First-principles data

Formula & Symmetry & Functional & Formation energy [eV/atom] \\
\hline
Te₂S₅ & P2₁2₁2₁, orthorhombic & r²SCAN+rVV10 & 0.0 \\